2H-SiC in P63mc, started as wurtzite by DFT-PBE (remark: doubtful: it includes the strain energy of another functional's geometry) → energy relative to the P3m1 structure 3.91 meV/atom